Compound, Symmetry, Functional, Remark, Mixing enthalpy with respect to P1 HgGaAlS3Se and P1 HgGaAlTe3Se [meV atom⁻¹]
Al1 Ga1 Hg1 S2 Se1 Te1, No. 1, optB86b-vdW, doubtful: it includes the strain energy of another functional's geometry, 11.03